| formula | symmetry | case | functional | remark | highest optical phonon frequency at Γ [cm^-1] |
|---|---|---|---|---|---|
| Ga3Al2NSb4 | R3m | - | DFT-PBEsol | without LO-TO splitting | 580 |
| Sr2Au | Fm-3m | - | DFT-PBEsol | without LO-TO splitting | 124 |
| Hg5Se3Te2 | Imm2 | - | DFT (r2SCAN) | without LO-TO splitting | 168 |
| CaAuZn2Si | I4mm | -3.6% uniaxial strain along [100] | DFT (r2SCAN) | without LO-TO splitting | 336 |
| Rb2HOCl | P21/m | - | DFT-PBEsol | without LO-TO splitting | 3651 |
| ordered Mg0.5Zn0.5O | P-4m2 | - | DFT-PBEsol | without LO-TO splitting | 531 |
| Ga2AlP2Sb | P3m1 | at 3 GPa | DFT-PBEsol | without LO-TO splitting | 435 |
| ordered Sc0.25In0.375Ga0.375N | P3m1 | - | DFT (r2SCAN) | without LO-TO splitting | 707 |
| ZrTiGe2Si2 | C2 | - | PET-OMAD-S (machine-learned potential) | without LO-TO splitting | 371 |
| Co2C | Pnnm | -2.25% biaxial strain in the (001) plane, other dimensions held | hybrid DFT (HSE06) | without LO-TO splitting | 733 |
| Sr3CoO6 | C2/m | on the lattice of Ba3CoO6 | DFT (r2SCAN) | without LO-TO splitting | 608 |
| Ba2GeO4 | Fddd | on the lattice of Ba2SiO4 | DFT-PBEsol | without LO-TO splitting | 734 |
| HfFeGa5 | P4/mmm | - | DFT-PBEsol | without LO-TO splitting | 303 |
| Hf2TiAlC4 | Pmmm | - | SevenNet-l3i5 (machine-learned potential) | without LO-TO splitting | 748 |
| SnFBr | C2/m | at 4 GPa | r2SCAN+rVV10 | without LO-TO splitting | 277 |
| Cu2CdSiSe4 | Pmn2_1 | +2% uniaxial strain along [100] | DFT-PBEsol | without LO-TO splitting | 402 |
| Nb2AgC | R-3m | - | hybrid DFT (HSE06) | without LO-TO splitting | 670 |
| HgBi2F8 | C2/m | - | WC | doubtful: it relaxed to a cell whose proportions differ from the given one's by over 8%; without LO-TO splitting | 488 |
| In2AlAs3 | Imm2 | - | DFT-PBEsol | without LO-TO splitting | 338 |
| monoclinic NiP2 | C2/c | - | DFT (r2SCAN) | without LO-TO splitting | 470 |
| ordered Rb0.5K0.5AuSe0.5S0.5 | Amm2 | -0.5% biaxial strain in the (001) plane | DFT (r2SCAN) | without LO-TO splitting | 322 |
| CrAl4 | Im-3m | - | DFT (r2SCAN) | without LO-TO splitting | 419 |
| CaPtAs2O8 | C2/m | -1% biaxial strain in the (001) plane | DFT (r2SCAN) | without LO-TO splitting | 941 |
| Ti4TaCo3 | P4/mmm | -0.8% uniaxial strain along [110] | DFT-PBEsol | without LO-TO splitting | 321 |
| HfZrO4 | C2/m | - | DFT (r2SCAN) | without LO-TO splitting | 778 |
| ordered AuTe0.5S1.5 | Cc | - | DFT (r2SCAN) | without LO-TO splitting | 355 |
| PdPtAuCu2 | Cm | at 10 GPa | DFT (r2SCAN) | without LO-TO splitting | 230 |
| GaAlAsN | P3m1 | - | PET-OMAD-S (machine-learned potential) | without LO-TO splitting | 650 |
| Zr2MoCN | C2 | - | DFT-PBEsol | without LO-TO splitting | 644 |
| Cu2In | C2/c | +2.4% biaxial strain in the (010) plane | HSE12s | without LO-TO splitting | 183 |
| LaInGa | P3m1 | - | hybrid DFT (HSE06) | without LO-TO splitting | 215 |
| ordered CsPbICl1.5Br0.5 | Amm2 | +5.4% shear strain between [100] and [001] | DFT (r2SCAN) | without LO-TO splitting | 217 |